Simulation summary

NbN(100) [Fm-3m]/KZnF3(100) [Pm-3m] / r2SCAN+rVV10 / shortest distance across: 2.10 Å / interface dipole: -0.515 eV
Ti(0001) [P6_3/mmc]/HfO2(100) [P4_2/nmc], lattice match 4 / r2SCAN+rVV10 / shortest distance across: 1.98 Å / interface dipole: 2.77 eV
Fm-3m Cu(100) on Pna21 CdP2(010), fit 3 / r2SCAN+rVV10 / shortest distance across: 2.26 Å / interface dipole: 0.872 eV
TiB2(10-12) [P6/mmm]/MgSb2O6(001) [P4_2/mnm] / r2SCAN+rVV10 / shortest distance across: 1.91 Å / interface dipole: -1.58 eV
HoHg(110) [Pm-3m]/AlNbO4(110) [C2/m] / r2SCAN+rVV10 / shortest distance across: 2.25 Å / interface dipole: 0.0174 eV
P6/mmm CoSn(0001) on R-3c Al2O3(01-12) / r2SCAN+rVV10 / shortest distance across: 2.01 Å / interface dipole: 0.743 eV
P6/mmm YGa2(10-11) on P63/mmc K3Bi(10-10) / r2SCAN+rVV10 / shortest distance across: 2.80 Å / interface dipole: 2.17 eV
NaCl(100) [Fm-3m]/Cu3TaS4(100) [P-43m] / r2SCAN+rVV10 / shortest distance across: 2.40 Å
CuTe(001) [Pmmn]/CdSe(11-20) [P6_3mc] / r2SCAN+rVV10 / shortest distance across: 3.57 Å / interface dipole: -0.235 eV
Pm-3m SrTl(110) on F-43m AlP(110) / r2SCAN+rVV10 / shortest distance across: 3.07 Å / interface dipole: -1.48 eV
La(0001) [P6_3/mmc]/BAs(111)A [F-43m], lattice match 3 / r2SCAN+rVV10 / shortest distance across: 2.66 Å / interface dipole: -1.50 eV
TiTe2(0001) [P-3m1]/MgAl2C2(0001) [P-3m1] / r2SCAN+rVV10 / shortest distance across: 2.86 Å / interface dipole: 1.04 eV
Pt(110) [Fm-3m]/BeS(110) [F-43m] / r2SCAN+rVV10 / shortest distance across: 2.26 Å / interface dipole: 0.214 eV
Sr3As4(110) [Fdd2]/Si(100) [Fd-3m], lattice match 2 / r2SCAN+rVV10 / shortest distance across: 2.41 Å / interface dipole: -1.43 eV
Ni3B(010) [Pnma]/Ba3Nb2O8(0001) [R-3m] / r2SCAN+rVV10 / shortest distance across: 1.95 Å / interface dipole: 3.41 eV
Ag2F(10-10) [P-3m1]/HfSiO4(110) [I4_1/amd], lattice match 2 / r2SCAN+rVV10 / shortest distance across: 2.03 Å / interface dipole: -1.12 eV